formula	space group	system	functional	remark	result
HgBe2Te3	Cc	interstitial H	r²SCAN+rVV10, against HSE06's band edges	-	trap depth of the deepest defect level, relative to the nearest band edge 0.73 eV; donor energy level below the bottom of the conduction band 1.39 eV; defect acceptor level above the valence band edge 0.73 eV; E_f(H_i⁺, EF = E_VBM) 1.25 eV
Y3Si6N11	P4bm	B on Si's site	r²SCAN, against HSE06's band edges	-	trap depth of the deepest defect level, relative to the nearest band edge 0.77 eV; defect acceptor level above the valence band edge 0.77 eV
AgZnInSe3	No. 8	Br_Se	a hydrogen-like model (on r²SCAN+rVV10's band mass)	a hydrogen-like estimate	trap depth of the deepest defect level, relative to the nearest band edge 0.01 eV; dopant donor ionisation energy from the conduction-band edge 0.01 eV
Ca2GaSbO6	P21/c	Ga on Sb's site	r²SCAN+rVV10, against HSE06's band edges	-	trap depth of the deepest defect level, relative to the nearest band edge 1.59 eV
chalcopyrite cadmium silicon phosphide	-	Ag_Cd	r²SCAN+rVV10, against HSE06's band edges	-	trap depth of the deepest defect level, relative to the nearest band edge 0.59 eV; Ag acceptor binding energy measured from the VBM 0.59 eV
Sb2TeSe2	No. 160	Mg_Sb	a hydrogen-like model (on r²SCAN+rVV10's band mass)	a hydrogen-like estimate	trap depth of the deepest defect level, relative to the nearest band edge 0.00 eV; Mg acceptor binding energy measured from the VBM 0.00 eV
RbZn3GaS5	No. 5	P_S	r²SCAN, against HSE06's band edges	-	trap depth of the deepest defect level, relative to the nearest band edge 1.33 eV; defect acceptor level above the valence band edge 1.33 eV; classical capture barrier height in the configuration coordinate diagram 1.51 eV
YScS3	Fddd	Mg on Sc's site	r²SCAN, against HSE06's band edges	-	trap depth of the deepest defect level, relative to the nearest band edge 0.16 eV; EA − EV of the dopant 0.16 eV
MgB2C2	No. 64	Be_B	r²SCAN, against HSE06's band edges	-	trap depth of the deepest defect level, relative to the nearest band edge 0.33 eV; EA − EV of the dopant 0.33 eV
CdZn4Te4S	No. 44	H_i	r²SCAN+rVV10, against HSE06's band edges	-	trap depth of the deepest defect level, relative to the nearest band edge 0.94 eV; donor energy level below the bottom of the conduction band 0.94 eV; defect acceptor level above the valence band edge 1.07 eV; E_f(H_i⁺, EF = E_VBM) 1.03 eV
Ge4TeSe3	No. 31	H_i	r²SCAN+rVV10, against HSE06's band edges	-	trap depth of the deepest defect level, relative to the nearest band edge 0.36 eV; donor energy level below the bottom of the conduction band 0.52 eV; defect acceptor level above the valence band edge 0.36 eV; E_f(H_i⁺, EF = E_VBM) 1.27 eV
magnesium boron nitride (Mg3BN3)	No. 123	Li_Mg	r²SCAN, against HSE06's band edges	-	trap depth of the deepest defect level, relative to the nearest band edge 0.55 eV; defect acceptor level above the valence band edge 0.55 eV; classical capture barrier height in the configuration coordinate diagram 0.01 eV; peak position of the acceptor luminescence band 0.16 eV
As2O3	P21	Ge on As's site	r²SCAN+rVV10, against HSE06's band edges	-	trap depth of the deepest defect level, relative to the nearest band edge 1.62 eV; donor energy level below the bottom of the conduction band 2.69 eV; defect acceptor level above the valence band edge 1.62 eV; classical capture barrier height in the configuration coordinate diagram 0.89 eV; peak position of the acceptor luminescence band 1.92 eV
barium orthogermanate (Ba2GeO4)	No. 33	Cl_i	r²SCAN, against HSE06's band edges	-	trap depth of the deepest defect level, relative to the nearest band edge 2.10 eV; defect acceptor level above the valence band edge 2.10 eV
Cu2SiSe3	P21/c	interstitial H	r²SCAN+rVV10, against HSE06's band edges	-	trap depth of the deepest defect level, relative to the nearest band edge 0.68 eV; donor energy level below the bottom of the conduction band 1.23 eV; defect acceptor level above the valence band edge 0.68 eV
Li2CdSiSe4	Pnma	Ag on Cd's site	r²SCAN, against HSE06's band edges	-	trap depth of the deepest defect level, relative to the nearest band edge 1.01 eV; EA − EV of the dopant 1.01 eV